Calculations on ordered Ge0.5Sn0.5STe (space group #156) (using the TiSnS2Te2 cell parameters) with PBEsol+SOC yield a DOS within ~0.2 eV of E_F of 0.449 states/eV per atom. With DFT-PBEsol, we obtain for Pd4Mo (space group #166) a DOS within ~0.2 eV of E_F of 1.277 states/eV per atom. Calculations on PdRuZr2 (space group #225) with MS2 yield a DOS within ~0.2 eV of E_F of 0.805 states/eV per atom and an average Fermi velocity of 4.410 10⁵ m/s. Calculations on AlAu6Ta (space group #123) with DFT-PBEsol yield a DOS within ~0.2 eV of E_F of 0.320 states/eV per atom, an elastic stiffness constant C11 of 260.8 GPa, an elastic stiffness constant C12 of 84.75 GPa, an elastic stiffness constant C13 of 162.1 GPa, an elastic stiffness constant C33 of 228.4 GPa and an elastic stiffness constant C44 of 44.10 GPa. With rSCAN, we obtain for ZrVSe2Te2 (space group P3m1) a DOS within ~0.2 eV of E_F of 0.468 states/eV per atom, a spin polarisation in the vicinity of the Fermi level of 62.08 % and a maximum atom-resolved spin moment of 1.586 μ_B. With DFT (LDA), we obtain for Ta2WMo (space group Fm-3m) a DOS within ~0.2 eV of E_F of 0.595 states/eV per atom and an average Fermi velocity of 7.863 10⁵ m/s. With DFT-HSE06, we obtain for Cu3Rh2Mo3 (space group #115) a DOS within ~0.2 eV of E_F of 0.477 states/eV per atom. With optB88-vdW, we obtain for MoMgBr6 (space group #148) a DOS within ~0.2 eV of E_F of 0.491 states/eV per atom, a spin polarisation in the vicinity of the Fermi level of 100 % and a maximum atom-resolved spin moment of 1.822 μ_B. Calculations on Al2Ga2N3P (space group #156) (under uniaxial strain of +1.6% in the [1-100] direction) with HISS yield a DOS within ~0.2 eV of E_F of 0.010 states/eV per atom. With DFT-r2SCAN, we obtain for Mo8Pd (space group I4/mmm) a DOS within ~0.2 eV of E_F of 0.894 states/eV per atom. With DFT (LDA), we obtain for CaSi3Ge (space group #42) a DOS within ~0.2 eV of E_F of 0.345 states/eV per atom. Calculations on Ge2SSe2Te (space group P3m1) with HISS+SOC yield a DOS within ~0.2 eV of E_F of 0.334 states/eV per atom. Calculations on WAlO4 (space group Cmmm) with DFT-PBEsol yield a DOS within ~0.2 eV of E_F of 0.218 states/eV per atom. With OFR2, we obtain for CrB-type YSi (space group #63) (under uniaxial strain of +1.6% in the [100] direction) a DOS within ~0.2 eV of E_F of 0.500 states/eV per atom, an average Fermi velocity of 4.542 10⁵ m/s, a strain-induced change in total energy of 2.196 meV atom⁻¹ and a uniaxial normal stress (compression negative) of 2.247 GPa. Calculations on SnAs (space group #194) with DFT-r2SCAN yield a DOS within ~0.2 eV of E_F of 0.242 states/eV per atom, a modulus of rigidity (Hill average) of 45.20 GPa, a Hill-averaged Young's modulus of 111.3 GPa, an elastic stiffness constant C11 of 114.8 GPa, an elastic stiffness constant C12 of 39.61 GPa and an elastic stiffness constant C13 of 36.38 GPa. With DFT-PBEsol, we obtain for ordered Sn0.25Ge0.75 (space group #166) (under uniaxial strain of +2% in the [11-20] direction) a DOS within ~0.2 eV of E_F of 0.066 states/eV per atom, a strain-induced change in total energy of 2.751 meV atom⁻¹ and a uniaxial normal stress (compression negative) of 1.724 GPa. Calculations on CuLuGe (space group #186) with DFT-HSE06 yield a DOS within ~0.2 eV of E_F of 0.091 states/eV per atom, a modulus of rigidity (Hill average) of 67.77 GPa, a Hill-averaged Young's modulus of 164.9 GPa, an elastic stiffness constant C11 of 201.2 GPa, an elastic stiffness constant C12 of 67.77 GPa and an elastic stiffness constant C13 of 55.57 GPa. With AM05, we obtain for MoNb (space group #65) a DOS within ~0.2 eV of E_F of 0.633 states/eV per atom, an average Fermi velocity of 7.444 10⁵ m/s, a Drude ħω_p (rms average over x, y and z) of 8.070 eV and a product of resistivity and electron mean free path, averaged over directions of 6.500 10⁻¹⁶ Ω m². With HSE06+D3(BJ), we obtain for SnNbSSe3 (space group #156) a DOS within ~0.2 eV of E_F of 0.322 states/eV per atom. Calculations on MoP (space group I41md) with WC yield a DOS within ~0.2 eV of E_F of 0.611 states/eV per atom and an average Fermi velocity of 3.949 10⁵ m/s. With DFT-HSE06, we obtain for A15 Mo3Sn (space group Pm-3n) (+1.6% biaxial strain in the (110) plane, other dimensions held) a DOS within ~0.2 eV of E_F of 0.500 states/eV per atom, a strain-induced change in total energy of 13.81 meV atom⁻¹ and an average of the two in-plane principal stresses (tension taken as positive) of 8.246 GPa. With DFT-r2SCAN, we obtain for W3Ta5 (space group #123) a DOS within ~0.2 eV of E_F of 0.867 states/eV per atom. Calculations on AuRuSr2Si2 (space group #115) with DFT-HSE06 yield a DOS within ~0.2 eV of E_F of 0.309 states/eV per atom. With LDA+SOC, we obtain for Ga2Ir2YMg (space group #164) a DOS within ~0.2 eV of E_F of 0.298 states/eV per atom.